First-principles data

free-standing (111) slab of polar orthorhombic (Pca21) HfO₂ with 5 cation layers, polarization along c, 1 NH₂⁻ adsorbed on the positive surface and 1 H⁺ on the negative surface per 45 Å² cell; r²SCAN+rVV10 (remark: not checked against measurements); average bond length d_avg of O coordinated to 2 metal atoms at the surface with negative polarization charge 2.00 Å; avg. O Bader charge (bound to 2 cations, negative polar face) -1.28 e; average bond length d_avg of O coordinated to 3 metal atoms at the surface with negative polarization charge 2.14 Å; avg. O Bader charge (bound to 3 cations, negative polar face) -1.33 e; average bond length d_avg of O coordinated to 4 metal atoms at the surface with negative polarization charge 2.17 Å; avg. O Bader charge (bound to 4 cations, negative polar face) -1.33 e
the gas-phase reaction Zr(NCO)4 → Zr(NCO)3 + NCO; a collision-limit estimate on r²SCAN-D4//PBE0-D3(BJ) (remark: not checked against measurements); log10 of the upper-bound first-order rate constant (s⁻¹) in the high-pressure limit at 200 °C -34.7; log10 of the upper-bound first-order rate constant (s⁻¹) in the high-pressure limit at 300 °C -25.3; log10 of the upper-bound first-order rate constant (s⁻¹) in the high-pressure limit at 400 °C -18.6